With r²SCAN, we obtain for the (11-20) TlCdCrCl6 surface (P312, trigonal) (13.0 Å thick film) a largest local magnetic moment (spin contribution) of 2.818 μB. Calculations on the (100) Tl2MnSnTe4 surface (I-42m, tetragonal) (12.6 Å thick film) with HISS (remark: not the ground state) yield a largest local magnetic moment (spin contribution) of 4.703 μB. With r²SCAN, we obtain for a neutral vacancy on the As sublattice (V(As)) (site 4 of 4) in Al2PAs (P3m1, trigonal) (64 atoms/cell) a largest local magnetic moment (spin contribution) of 0.092 μB. With EV93, we obtain for MgMnBi2S4Br2 (C2/m) (remark: not the ground state) a largest local magnetic moment (spin contribution) of 4.373 μB. Calculations on Li2MnSiO4 (Pmn21) with AM05 yield a largest local magnetic moment (spin contribution) of 3.916 μB. With SOGGA11, we obtain for Na2Cu3Ge4O12 (P-1, triclinic) (remark: not the ground state; doubtful: the moment doesn't fit the electron count, so bands are partly filled on this k-mesh) a largest local magnetic moment (spin contribution) of 0.566 μB. With BEEF-vdW, we obtain for the (110) InMnI3 surface (C2/m, monoclinic) (8.5 Å thick film) (remark: not the ground state) a largest local magnetic moment (spin contribution) of 4.290 μB. Calculations on a Li substitutional (Li(Si)) in hexagonal diamond Si (P6_3/mmc, hexagonal) (1/48 substitution) with HSE yield a largest local magnetic moment (spin contribution) of 0.063 μB. Calculations on MnC6N6H8O2 (C2/m) with optB88-vdW yield a largest local magnetic moment (spin contribution) of 4.465 μB. Calculations on SrMoF6 (R-3) with HSE yield a largest local magnetic moment (spin contribution) of 1.733 μB. With DD-RSH-CAM, we obtain for Br substituting for O (Br(O)) (next to 2 Al and 1 V) in AlVO4 (Pnc2, orthorhombic) (1/16 substitution) (remark: doubtful: differences from other cells or methods may come from unequal k-meshes, smearings or other settings) a largest local magnetic moment (spin contribution) of 0.830 μB. With HSE12, we obtain for SnNb2MoS8 (P3m1, trigonal) a largest local magnetic moment (spin contribution) of 0.634 μB. With DD-RSH-CAM, we obtain for Pd substituting for Ni (Pd(Ni)) (site 1 of 2) in kagome-staircase Ni3V2O8 (1/6 substitution) a largest local magnetic moment (spin contribution) of 1.834 μB. Calculations on the (101) Cu2ZrF8 surface (I422, tetragonal) (14.1 Å thick film) with r²SCAN yield a largest local magnetic moment (spin contribution) of 0.787 μB. With WC, we obtain for Cs4IrO4 (C2/m, monoclinic) a largest local magnetic moment (spin contribution) of 1.117 μB. Calculations on the (101) surface of DyCuOSe (P4/nmm) (3.5 Å film) with GGA-PBEsol (remark: not the ground state; doubtful: differences from other cells or methods may come from unequal k-meshes, smearings or other settings) yield a largest local magnetic moment (spin contribution) of 4.656 μB.